Calculated properties

[PBEsol] 3C-SiC (F-43m): energy relative to the R3m structure = 0.91 meV/atom